At the r²SCAN level, hexagonal Sc2VWC4 (P-6m2) shows a maximum local magnetic moment of 0.15 Bohr magnetons, a net magnetization of 0.03 T, a Fermi-level spin polarization magnitude of 18 % and a ferromagnetic stabilization energy relative to the lowest competing magnetic order of 0.0 meV per magnetic atom.
At the r²SCAN level, hexagonal CaUF6 (P-6m2) shows a formation energy of -4.05 eV per atom.
At the GGA-PBE level, rhombohedral Ba2NI (R-3m) shows a formation energy of -1.04 eV per atom.
At the r²SCAN level, orthorhombic MoRe4Ni3 (Amm2) shows a G of 126 GPa and a Young's modulus of elasticity of 334 GPa.
At the r²SCAN level, orthorhombic PdZr2O5 (Cmmm) shows a magnetic moment of 0.00 μB/atom.
At the r²SCAN level, BiHf4Te3 (P-6m2) shows a G of 63 GPa and a Young's modulus of elasticity of 157 GPa.
At the r2SCAN+rVV10 level, monoclinic GeNb2Te4 (P21/c) shows a magnetic moment of 0.00 μB/atom.
According to r2SCANh, hexagonal Ba3SnTeS7 (P63) has a theoretical direct gap E_g^dir of 3.44 eV, a theoretical E_g (with SOC) of 3.36 eV, a calculated density of 3.96 g cm⁻³ and an energy above the lowest-energy combination of other phases of -1 meV atom⁻¹.
According to r2SCAN, by a search for non-collinear orders, hexagonal Fe3NiSb4 (P63/mmc) has a total magnetic moment allowing for noncollinear order of 0.00 μB per formula unit.
At the r²SCAN level, rhombohedral HgNiF6 (R-3m) shows a theoretical direct gap E_g^dir of 2.14 eV.
According to r²SCAN, cubic V3B (Pm-3n) has a theoretical VBM–CBM gap of 0.00 eV.
According to r2SCAN+rVV10, monoclinic KNiAlF6 (C2/m) has a calculated density of 3.27 g cm⁻³, an energy above the lowest-energy combination of other phases of 39 meV atom⁻¹ and a cohesive energy (E_coh) of 4.84 eV per atom.